Computed values

Calculations on a (001) film of Fe2Co (about 12 Å thick ({110} on the underlying cubic axes), with Mn for the outermost Fe) with PBEsol yield a work function of 4.81 eV. With WC, we obtain for a (100) thin film of Y<sub>8</sub>Ag<sub>2</sub>Ga (thickness t ≈ 8 Å (ordered-cell indices), Li substitution at the outermost Ag sites) a work function of 2.34 eV.